First-principles data

r2SCAN on HSE06 geometries predicts that a defect pair of a magnesium substitutional and a silicon substitutional (MgC–SiC) in cubic diamond (C) (q = +1, S = 1/2, approximate Cs symmetry) (remark: probably depends on the cell's size) has a net spin on all the C atoms of 0.98 electrons, a net spin on all the Mg atoms of 0.02 electrons and a net spin on all the Si atoms of 0.00 electrons.